First-principles data

Ag12Bi3Sn (space group P4/mmm)
functional: TM
ΔHf: 0.0 eV/atom

TiNi₃ (space group P2₁/m, monoclinic)
functional: MACE-MPA-0 (machine-learned potential)
ΔHf: -0.4 eV/atom
lab value: TiNi3 (P63/mmc): formation enthalpy = -138.8 kJ/mol (298 K)

Cu₃AlGa₂Te₆ (space group Cm, monoclinic), Cm site ordering, fraction of unlike pairs = 40%
functional: GGA-PBEsol
ΔHf: -0.2 eV/atom

Na6CuS4 (space group P63mc)
functional: HSE
remark: doubtful: it includes the strain energy of another functional's geometry
ΔHf: -1.0 eV/atom

Hf₂ReS₃Se₃ (space group Cm, monoclinic)
functional: HSE
remark: doubtful: it includes the strain energy of another functional's geometry
ΔHf: -1.1 eV/atom

Nb₆Au₇ (space group R3̄m, rhombohedral)
functional: PET-OMat-S (machine-learned potential)
ΔHf: 0.1 eV/atom

BaLuTe2Br (space group P4/mmm)
functional: LDA
ΔHf: -1.6 eV/atom

KNaZnCdBiSb (space group P3m1, trigonal)
functional: LDA
ΔHf: -0.3 eV/atom

CdGaPSe (space group R3m, rhombohedral)
functional: rSCAN
remark: doubtful: it includes the strain energy of another functional's geometry
ΔHf: -0.5 eV/atom

Y₅SiSe₄ (space group I4/m, tetragonal)
functional: MACE-MPA-0 (machine-learned potential)
ΔHf: -1.7 eV/atom

HfPdP (space group P6̄2m, hexagonal)
functional: LDA
remark: doubtful: it includes the strain energy of another functional's geometry
ΔHf: -1.1 eV/atom

Cr₃W (space group Immm, orthorhombic)
functional: RPA@r2SCAN
ΔHf: 0.1 eV/atom